Calculated properties

## alpha-quartz silicon(IV) oxide, Cu–N complex (Cu_{i}–N_{O}), charge -1, spin 1/2, about C1 symmetry, nucleus: Si with 4 O at 1.65 to 1.74 Å and 1 Cu at 2.31 Å, 2.31 Å from the atom with the most spin
r2SCAN on HSE06 geometries results
remark: this charge is never the stable one; the isotropic part lacks core polarization
isotropic ²⁹Si hyperfine coupling a: -348 MHz
axial ²⁹Si hyperfine coupling b (A∥ = a + 2b): -23.2 MHz

## a-In–Ga–Zn–O with cation ratio In:Ga:Zn = 3:1:2, O atom (bonded to 1 In and 2 Zn; 2.72 Å from the defect) at interstitial H (charge -1; as H on metal; nearest metals Zn at 1.7 Å, In at 1.9 Å, Ga at 2.4 Å, Zn at 3.2 Å and In at 3.3 Å)
HSE06 on r2SCAN geometries results
remark: such values missed their lab check; a learned potential made the glass; usually not the lowest form at this charge
quadrupole coupling C_Q of ¹⁷O: 4.90 MHz

## reaction of [Cd(H2O)7]²⁺ with C2H2N3⁻ in water to give [Cd(C2H2N3)(H2O)5]⁺ and 2 H2O, ligand, in any protonation state: 1,2,4-triazole
LC-ωPBE-D3(BJ)/SMD//B3LYP-D4 with no outer waters results
remark: the same calculation in ωB97M-V/SMD missed its lab check; the method's mean absolute error on like measurements is 8.8 log units
log10 of the binding constant at 25 °C: 11.7

## gas-phase reaction BEtCl2 → BHCl2 + C2H4
transition-state theory on ωB97M-V//PBE0-D3(BJ) results
remark: not checked against measurements
log10 of the high-pressure rate constant in s⁻¹ (200 °C): -7.7
log10 of the high-pressure rate constant in s⁻¹ (300 °C): -4.1
log10 of the high-pressure rate constant in s⁻¹ (400 °C): -1.6

## CCCC(ads) → CCC(ads) + C(ads) on Al-terminated Al3Ta(110)
r2SCAN+rVV10//rev-vdW-DF2 results
remark: the same calculation in rev-vdW-DF2 missed its lab check
activation barrier from the adsorbed reactant: 1.41 eV

## gas-phase dissociative ionization e⁻ + SnMeF → SnF + CH3⁺ + 2 e⁻
PBE0-D3(BJ)//ωB97X-D3(BJ) results
remark: not checked against measurements
thermochemical threshold energy at 0 K: 12.36 eV

## h-boron nitride (No. 194), interstitial Mg atom (Mg_{i}), chemical potentials referenced to the elemental phases
rev-vdW-DF2 with HSE06 band edges results
remark: a lower state may be missing; an unsure finite-size correction; not checked against measurements
formation energy with Fermi level in mid gap: 2.89 eV
most stable charge with Fermi level in mid gap: 2 e

## 2H-MoS2 (P63/mmc) with 6.25% of the S atoms replaced by P (2.3×10²¹ cm⁻³), layered bulk, neutral dopants in a periodic supercell, undoped r2SCAN+rVV10 lattice parameters, without SOC
HSE06 on r2SCAN+rVV10 geometries results
remark: this method missed its lab check
optical effective mass (undoped host with as many holes in rigid bands): 0.880 m_e
unscreened plasma energy (undoped host with as many holes in rigid bands): 1.90 eV

## single C adatom on a WSe2 monolayer
rev-vdW-DF2 results
remark: not checked against measurements; the adatom is metastable, as it's lower once it enters or rearranges the surface
adsorption energy from the free atom (negative if bound): -4.310 eV

## gallium mononitride (GaN), substitutional Si impurity at the N site (Si_{N}), charge state -1
r2SCAN results
displacement of Si from the lattice site: 0.02 Å

## the reaction Ru(acac)3* + O* → Ru(CH3C(O)CHC(CH2)O)(acac)2* + OH* on Ru(10-11), acac: acetylacetonate
harmonic transition-state theory on rev-vdW-DF2 results
remark: this method missed its lab check on barriers; close to its periodic image, so may depend on the cell's size; the barrier may be too low, as DFT didn't follow the whole path
log10 of the forward rate constant in s⁻¹ (200 °C, per site at unit coverages): 3.2
log10 of the forward rate constant in s⁻¹ (300 °C, per site at unit coverages): 4.9
log10 of the forward rate constant in s⁻¹ (400 °C, per site at unit coverages): 6.1
log10 of the backward rate constant in s⁻¹ (300 °C, per site at unit coverages): 4.4

## one Ir atom on unsupported monolayer 1H-MoS2 with a 21.8° tilt boundary of pentagon-heptagon pairs, Mo-Mo bonded, as adsorbed
r2SCAN+rVV10 results
Bader charge of Ir: -0.19 e
shortest Ir-S distance: 2.33 Å
shortest Ir-Mo distance: 2.50 Å

## bare W(110) surface, reaction HfI4 → HfI3* + I* at a full inhibitor layer of acetic acid (bound by AcOH → C2H3O2* + ½ H2; 7.4 per nm²), 1.48 nm² periodic slab model
optB88-vdW//r2SCAN+rVV10 results
remark: not checked against measurements; from a constrained structure, not a true saddle
transition-state energy (relative to the separated reactants): 3.85 eV
activation barrier (from the adsorbed state): 4.48 eV
shift of the transition-state energy by the inhibitor (inhibited less uninhibited surface, each at its best site): 8.32 eV

## zinc-blende ZnS (F-43m), interstitial P, in the lowest form on its migration path
r2SCAN results
remark: a rival form or path lies close; not checked against measurements
lowest principal value of the elastic dipole (positive if it expands the crystal) (charge -1, Fermi level at the valence band top): 5.4 eV
middle principal value of the elastic dipole (positive if it expands the crystal) (charge -1, Fermi level at the valence band top): 6.3 eV
highest principal value of the elastic dipole (positive if it expands the crystal) (charge -1, Fermi level at the valence band top): 21.0 eV

## amorphous In-Ga-Zn oxide (In:Ga:Zn = 1:4:1), O atom (bonded to 1 In and 2 Ga; 2.06 Å from the defect) at interstitial H (charge +1; as a hydroxyl; nearest metals Ga at 2.5 Å, Ga at 2.5 Å, Ga at 2.7 Å, Ga at 2.7 Å and Ga at 2.8 Å)
r2SCAN results
remark: such values missed their lab check; a learned potential made the glass
quadrupole coupling C_Q of ¹⁷O: -4.57 MHz
field-gradient asymmetry η: 0.72

## Cu3Au-type NaPb3
RPBE + Boltzmann transport with electron-phonon scattering results
remark: the same calculation in r2SCAN missed its lab check on Hall coefficients for a constant mean free path
ordinary weak-field Hall coefficient at 295 K (negative if electron-like): -0.803 ×10⁻¹⁰ m³/C
phonon-limited Hall mobility at 295 K: 2.3 cm²/(V s)

## gaseous Pb(OH)⁻, triplet, anion of: hydroxolead
ωB97X-D3(BJ) results
zero-point energy: 0.308 eV

## Si at the (221)[1-10] Σ9 STGB of fcc Ir, interstitial, 4.51 solute atoms/nm²
r2SCAN + Landauer transport results
remark: this method missed its lab check on pure metals' clean boundaries; may not be converged
specific resistance added to the clean boundary's: 0.065 fΩ m²
specific resistance: 0.700 fΩ m²
mean electron reflection probability: 57.8 %
Landauer conductance per area: 0.8257 ×10¹⁵ S/m²

## Ti5Si3 (P63/mcm), W on Si's site
RPBE on r2SCAN geometries results
remark: not checked against measurements
solution energy (against bulk W and bulk Si): 3.23 eV

## 4H-SiC:B (P63mc, [B] = 1.0×10²¹ cm⁻³, 2.08% of C sites), periodic supercell, dopant charge state q = 0, k site next to 4 Si, undoped r2SCAN cell parameters, site point group 3m, SOC not included
r2SCAN results
remark: not checked against measurements; another form is close in energy, and other methods may prefer it
Fermi level below the valence band edge: 0.105 eV
Fermi level below the conduction band edge: 2.576 eV

## a free-standing (111) film of 5 cation layers cut from cubic P-43m HfO2, at +3% biaxial strain, bare, held to its symmetry
r2SCAN+rVV10 results
remark: not checked against measurements; keeps its phase only while its symmetry is held
mean bond length of O bound to 3 cations (at the polarization's negative face): 2.26 Å
mean Bader charge of O bound to 3 cations (at the polarization's negative face): -1.34 e
mean bond length of O bound to 4 cations (at the polarization's negative face): 2.21 Å
mean Bader charge of O bound to 4 cations (at the polarization's negative face): -1.33 e

## amorphous Si-O-C network in which 9% of the atoms are C and none are H (model stoichiometry Si42C10O64), reaction Si-O + H2O → Si-OH + H-O of one molecule with one Si-O bond, attack on the Si of an SiO4 unit at one 1.67 Å bond chosen for a low saddle point, leaving O shared by 2 Si with a bridging angle of 133°
rev-vdW-DF2 on r2SCAN+rVV10 geometries results
remark: barely checked against measurements; the glass is a bond-switching model; probably about 0.2 eV too low, to judge by coupled cluster on molecules
transition-state energy (relative to the free gas and the empty glass): -0.03 eV

## beta-trisilicon tetranitride (No. 176), P–Ge complex (P_{Si}–Ge_{Si}), charge +1, atom: N with 1 P at 1.64 Å, 1 Si at 1.77 Å and 1 Ge at 1.88 Å, 1.6 Å from the defect
r2SCAN ΔSCF results
remark: such values missed their lab check
core-level N 1s binding-energy shift (relative to the same site in the perfect crystal): 1.32 eV
core-level N 1s binding-energy shift (relative to the mean over N's sites in the perfect crystal): 1.42 eV
initial-state part of the N 1s shift (relative to the same site in the perfect crystal): 1.50 eV
final-state (screening) part of the N 1s shift (relative to the same site in the perfect crystal): -0.18 eV

## a 3-atom W cluster on Si(100)-(2×1), with one H on each dimer atom, lowest form found, including any reaction with the surface
PBEsol results
remark: the same calculation in r2SCAN+rVV10 missed its lab check; an atom lies within the surface; it reacts with the surface, and a lower structure may well be missing
energy per atom relative to the bulk metal: 2.29 eV
binding energy per atom against free atoms (positive if bound): 6.85 eV

## wurtzite AlN (P63mc), P on Al's site, charge -1, spin 1/2, about Cs symmetry, nucleus: Al with 4 N at 1.88 to 1.90 Å, 5.03 Å from the atom with the most spin, mean of 2 alike
DD-PBE0 on HSE06 geometries results
remark: this charge is never the stable one; the isotropic part lacks core polarization
isotropic ²⁷Al hyperfine coupling a: 9.74 MHz
axial ²⁷Al hyperfine coupling b (A∥ = a + 2b): 0.66 MHz

## interstitially incorporated Mo in amorphous La2O3, charge state q = +3, lowest-energy site per supercell, averaged over supercells
r2SCAN results
remark: this method missed its lab check; a learned potential made the glass
distance from Mo to its nearest atom: 2.11 Å

## zinc blende AlN with Mg on 12.5% of the cation sites and Sn on 12.5% of the cation sites, stress-free, one quasi-random Al36Mg6Sn6N48 cell
HSE06 on r2SCAN+rVV10 geometries results
remark: not checked against measurements
energy relative to the wurtzite phase: 21.7 meV per formula unit

## atomic Si adsorbed on Mo(321)
optB88-vdW//rev-vdW-DF2 results
remark: the same calculation in rev-vdW-DF2 missed its lab check
formation energy (against SiH4(g) and H2(g)): -1.64 eV

## L12 HfRh3, (110) surface orientation, in-plane transport direction orthogonal to [001], no grain boundaries, purely diffuse surface scattering
r2SCAN + a Boltzmann size-effect model results
remark: not checked against measurements; its bulk resistivity comes from a calculation that missed its lab check
square-wire resistivity at 295 K (5 nm wide): 26.9 μΩ cm
square-wire resistivity at 295 K (10 nm wide): 18.9 μΩ cm
square-wire resistivity at 295 K (20 nm wide): 14.9 μΩ cm

## nickel bismuth selenide Ni3Bi2Se2 (No. 12), structure relaxed with r2SCAN, axes chosen so that a > b > c
HSE06 + Boltzmann transport with a constant mean free path results
remark: the same calculation in r2SCAN missed its lab check
apparent carrier density from the size of the mean Hall coefficient at 295 K: 3.05 ×10²² cm⁻³
Hall mobility at 295 K per nm of mean free path: 0.916 cm²/(V s)

## SiF2* → SiF* + F* on the Si-terminated tetragonal MoSi2(112) surface
RPBE//rev-vdW-DF2 results
remark: not checked against measurements; the surface itself rearranges
reaction energy (each species adsorbed separately): -0.19 eV

## Cu2O(100) with 5.6 bridging OH per 100 Å² (model for the native oxide on copper), reaction BuSH → SBu* + H* (by S-H scission; BuSH = butanethiol), in-plane cell area 1.43 nm², pressure of the gas 10 Pa
transition-state theory on HSE06-D3(BJ)//r2SCAN+rVV10 results
remark: r2SCAN+rVV10 missed its lab check on sticking probabilities; the product can fall back, so it assumes a further step that takes 1 s; with estimated vibrations
log10 of the net rate per site in s⁻¹, ignoring competing reactions (150 °C): 0.8
log10 of the net rate per site in s⁻¹, ignoring competing reactions (250 °C): 0.5
log10 of the net rate per site in s⁻¹, ignoring competing reactions (350 °C): 0.3
log10 of the net rate per site in s⁻¹, ignoring competing reactions (450 °C): -0.6